First-principles data

Calculations on Al₄N₃P (space group P4̄3m) (+2.25% biaxial strain parallel to (001)) with GGA-PBEsol yield a strain energy of 7.886 meV per atom and a ⟨σ∥⟩ (tension positive) of 4.449 GPa.
Calculations on Ga2STe2 (space group Cc) with GGA-PBEsol yield an electron effective mass of 0.25 m0.